{"formula": "oxidative addition reaction Pt(CH3)2(CO) + CH3OH → PtH(CH3O)(CH3)2(CO) in the gas phase", "xc": "ωB97X-D3(BJ)", "remark": "a species has a lower, rearranged form; the path may end in a higher isomer of the product", "q_Hirshfeld(Pt) in the product [e]": 0.43}